First-principles data

crystal & space group & theory & E_f [eV/atom] \\
\hline
Cd2Bi & P6/mmm & PET-OMat-S (machine-learned potential) & 0.1 \\
CaNb2Se6 & P42/mnm & GGA-PBE & -0.8 \\